With DFT-LDA, we obtain for Cd4ZnSTe4 in R3m (remark: doubtful: the gap is so narrow that the bands may be inverted) an electron effective mass m* of 0.05 m_0.
Calculations on La2MgO4 in Cmce, orthorhombic with MS1 yield a volume per atom of 13.8 Å³/atom.
Calculations on La2BiTe in Cmme (+0.75% biaxial strain in the (001) plane) with r²SCAN yield an a of 9.381 Å, a lattice parameter b of 13.26 Å, a c lattice constant of 9.244 Å, a ρ of 7.095 g cm⁻³, an average nearest-neighbor distance of 3.288 Å and a minimum distance from Te to its nearest neighbors of 3.286 Å.
With GGA-PBEsol, we obtain for MgTiO3 in P4mm a computed smallest direct gap of 3.164 eV. Experimentally, MgTiO3 (R-3) has a band gap of 3.7 eV (298 K).
With HSE, we obtain for Pt2ZrTeSe5 in Cm (remark: doubtful: it relaxed to a cell whose proportions differ from the given one's by over 8%) a computed band-gap energy of 1.21 eV.
Calculations on Cd3Se4Sn in Pmmm, orthorhombic with PET-OMat-S (machine-learned potential) yield a relative energy E_rel (reference: I4/mmm ordering) of 1.798 meV per atom.
With optB86b-vdW, we obtain for Bi3IrMn in Cmmm, orthorhombic a computed band-gap energy of 0.00 eV.
With DFT-LDA, we obtain for LaYO3 (lanthanum yttrium oxide) in P-6m2, hexagonal ((0001) in-plane biaxial strain of +1.6%) a volume per atom of 20.3 Å³/atom.